First-principles data

compound  symmetry  functional  bulk modulus [GPa]
K<sub>10</sub>NaLa<sub>9</sub>H<sub>2</sub>O<sub>18</sub>  No. 12  r2SCAN meta-GGA  61
Mg(BF<sub>4</sub>)F  No. 15  r2SCAN+rVV10  39